First-principles data

Within MACE-MPA-0 (machine-learned potential), W2CrFe [Fm-3m] is found to have a bulk modulus of 288 GPa.
Ca4P2IBr [P2/m] was studied in PBEsol+SOC, where its bulk modulus equals 37 GPa.
Sr2Mg4Bi3Sb [Amm2] was studied in PBEsol+D3(BJ), where its bulk modulus equals 41 GPa.
Within SevenNet-l3i5 (machine-learned potential), Cd2MgS2Te [I-4m2] is found to have a bulk modulus of 46 GPa.
Within PBEsol, MgZn3S2Te2 [R3m] is found to have a bulk modulus of 54 GPa.
HfZrPt2S8 [C2/m] was studied in HSE06+D3(BJ), where its bulk modulus equals 55 GPa.
TiV2Sb [P42/mmc] was studied in PBEsol, where its bulk modulus equals 166 GPa.
HfZrZn [P63/mmc] was studied in HSE06, where its bulk modulus equals 103 GPa.
Within PBEsol, La2Ni3Ge [P-6m2] is found to have a bulk modulus of 97 GPa.
Within rVV10, AgSeO3 [P-1] is found to have a bulk modulus of 30 GPa.
IrCu2Zn [I4/mmm] was studied in PBEsol, where its bulk modulus equals 198 GPa.
Within PET-MAD-S 1.6 (machine-learned potential), ordered NbMo2.5W0.5 [I4/mmm] is found to have a bulk modulus of 172 GPa.